First-principles data

the reactant complex of the gas-phase abstraction NbCl5 + SiCl3 → NbCl4 + SiCl4, doublet | r2SCAN-D4//ωB97X-D3(BJ) (remark: not checked against measurements) | enthalpy at 298 K relative to the separated reactants: -12.2 kJ/mol
reactant complex of the gas-phase abstraction Ni(dmap)2 + OH → Ni(CH3N(CH3)CH2C(CH3)O)(dmap) + H2O, doublet; dmap: 1-dimethylamino-2-propoxide | r2SCAN-D4//ωB97X-D3(BJ) (remark: not checked against measurements) | enthalpy at 298 K relative to the separated reactants: -181.6 kJ/mol
the product complex of the gas-phase ligand exchange CrO2Cl2 + AlH3 → CrH(O)2Cl + AlH2Cl, singlet | PBE0-D3(BJ)//ωB97X-D3(BJ) (remark: not checked against measurements) | enthalpy at 298 K relative to the separated reactants: -216.0 kJ/mol
reactant complex of the gas-phase oxidative addition Ru(chd)(CO)2 + SiH2Cl2 → RuH(SiHCl2)(chd)(CO)2, singlet; chd: 1,3-cyclohexadiene | PW6B95-D3(BJ)//ωB97X-D3(BJ) (remark: not checked against measurements) | enthalpy at 298 K relative to the separated reactants: -49.9 kJ/mol
the reactant complex of the gas-phase reaction Al(CH3CH(CH3)O)(CH3)2 + Si(OH)(OSiH3)3 → Al(CH3CH(CH3)O)(CH3)(OH) + Si(CH3)(OSiH3)3, singlet; second reactant: a molecular model of a lone silanol; surface modeled: silica | r2SCAN-D4//ωB97X-D3(BJ) (remark: not checked against measurements) | enthalpy at 298 K relative to the separated reactants: -96.7 kJ/mol
pre-reaction adduct in the vapor-phase ligand substitution HfF4 + SiH3N(CH3)2 → Hf(N(CH3)2)F3 + SiH3F, calculated as a singlet | ωB97M-V//ωB97X-D3(BJ) (remark: not checked against measurements) | enthalpy at 298 K relative to the separated reactants: -94.4 kJ/mol
reactant complex of the gas-phase reaction MoCl5 + cyclo[NHSiH2NHSiH2] → Mo(cyclo[NSiH2NHSiH2])Cl4 + HCl, doublet; second reactant: a molecular model of a silazane ring of two Si; surface modeled: silicon nitride | ωB97M-V//ωB97X-D3(BJ) (remark: not checked against measurements; a structure keeps a stray imaginary mode) | enthalpy at 298 K relative to the separated reactants: -91.7 kJ/mol
gas-phase ligand-exchange intermediate (reactants ZrF4 + AlH(CH3)2, products ZrHF3 + Al(CH3)2F), singlet, both breaking and forming bonds present | PW6B95-D3(BJ)//ωB97X-D3(BJ) (remark: not checked against measurements) | enthalpy at 298 K relative to the separated reactants: -118.3 kJ/mol
initial complex of NbF5 with SiH2Cl2 on the gas-phase ligand-exchange pathway to NbClF4 + SiH2ClF, calculated as a singlet | PW6B95-D3(BJ)//ωB97X-D3(BJ) (remark: not checked against measurements) | enthalpy at 298 K relative to the separated reactants: -24.5 kJ/mol
gas-phase ligand-exchange intermediate (reactants ZrF4 + Al(CH3)3, products Zr(CH3)F3 + Al(CH3)2F), singlet, both breaking and forming bonds present | ωB97M-V//ωB97X-D3(BJ) (remark: not checked against measurements) | enthalpy at 298 K relative to the separated reactants: -90.2 kJ/mol
reactant complex of the gas-phase abstraction Co(tmeda)Cl2 + SiH3 → Co(tmeda)Cl + SiH3Cl, triplet; tmeda: tetramethylethylenediamine | ωB97M-V//ωB97X-D3(BJ) (remark: not checked against measurements; spin-contaminated) | enthalpy at 298 K relative to the separated reactants: -90.1 kJ/mol
pre-reactive complex in the gas-phase reaction of Mo(CO)5 with SiH3NHSiH3 to give MoH(N(SiH3)2)(CO)5, singlet; second reactant: a molecular model of an imide bridge; surface modeled: silicon nitride | r2SCAN-D4//ωB97X-D3(BJ) (remark: not checked against measurements) | enthalpy at 298 K relative to the separated reactants: -94.2 kJ/mol
reactant adduct in the vapor-phase protolysis step TaBr5 + CH3OH → Ta(CH3O)Br4 + HBr, calculated as a singlet | PW6B95-D3(BJ)//ωB97X-D3(BJ) (remark: not checked against measurements) | enthalpy at 298 K relative to the separated reactants: -80.4 kJ/mol
product complex of the gas-phase reaction Zr(N(CH3)2)4 + Si(OH)(NH2)3 → Zr(OSi(NH2)3)(N(CH3)2)3 + HN(CH3)2, singlet; second reactant: a molecular model of a silanol on nitride; surface modeled: silicon nitride | PW6B95-D3(BJ)//ωB97X-D3(BJ) (remark: not checked against measurements) | enthalpy at 298 K relative to the separated reactants: -160.7 kJ/mol
reactant complex of the gas-phase oxidative addition Ru(CH3)Cp(CO) + HCl → RuH(CH3)CpCl(CO), calculated as a singlet | ωB97M-V//ωB97X-D3(BJ) (remark: not checked against measurements) | enthalpy at 298 K relative to the separated reactants: -49.0 kJ/mol
entrance-channel complex of the gas-phase GaF3 + SiH3 → GaF2 + SiH3F abstraction, calculated as a doublet | r2SCAN-D4//ωB97X-D3(BJ) (remark: not checked against measurements) | enthalpy at 298 K relative to the separated reactants: -57.3 kJ/mol
initial complex of Ga(CH3)3 with AlH(CH3)2 on the gas-phase ligand-exchange pathway to GaH(CH3)2 + Al(CH3)3, calculated as a singlet | PBE0-D3(BJ)//ωB97X-D3(BJ) (remark: not checked against measurements) | enthalpy at 298 K relative to the separated reactants: -67.7 kJ/mol
reactant complex of the gas-phase oxidative addition Ru(tmm)(CO)2 + CH3CH2I → Ru(C2H5)(tmm)I(CO)2, singlet; tmm: trimethylenemethane | PBE0-D3(BJ)//ωB97X-D3(BJ) (remark: not checked against measurements) | enthalpy at 298 K relative to the separated reactants: -105.4 kJ/mol
reactant complex of the gas-phase ligand exchange Cu(dmap)2 + BH3 → CuH(dmap) + BH2OCH(CH2N(CH3)2)(CH3), doublet; dmap: 1-dimethylamino-2-propoxide | r2SCAN-D4//ωB97X-D3(BJ) (remark: not checked against measurements) | enthalpy at 298 K relative to the separated reactants: -152.2 kJ/mol
gas-phase encounter complex of HfCl4 and SiH(OSiH3)3 leading to HfHCl3 and SiCl(OSiH3)3, singlet; second reactant: a molecular model of a hydride; surface modeled: silica | r2SCAN-D4//ωB97X-D3(BJ) (remark: not checked against measurements) | enthalpy at 298 K relative to the separated reactants: -42.0 kJ/mol
an intermediate of the gas-phase ligand exchange NbBr5 + AlCl3 → NbBr4Cl + AlBrCl2, singlet, with both the old and the new bonds | PW6B95-D3(BJ)//ωB97X-D3(BJ) (remark: not checked against measurements) | enthalpy at 298 K relative to the separated reactants: -101.5 kJ/mol
the reactant complex of the gas-phase protolysis IrF6 + (CH3)3CNH2 → Ir((CH3)3CNH)F5 + HF, quartet | PW6B95-D3(BJ)//ωB97X-D3(BJ) (remark: not checked against measurements; strong spin-orbit coupling is left out) | enthalpy at 298 K relative to the separated reactants: -110.1 kJ/mol
product complex (PC) for the ligand exchange Ga(CH3)3(g) + AlCl3(g) → Ga(CH3)2Cl(g) + Al(CH3)Cl2(g), calculated as a singlet | PBE0-D3(BJ)//ωB97X-D3(BJ) (remark: not checked against measurements) | enthalpy at 298 K relative to the separated reactants: -143.7 kJ/mol
reactant complex of the gas-phase protolysis Ir(Me-amd)(CO)2 + N2H4 → Ir(NH2NH)(CO)2 + HMe-amd, singlet; HMe-amd: N,N'-dimethylacetamidine, Me-amd: N,N'-dimethylacetamidinate | PBE0-D3(BJ)//ωB97X-D3(BJ) (remark: not checked against measurements) | enthalpy at 298 K relative to the separated reactants: -24.7 kJ/mol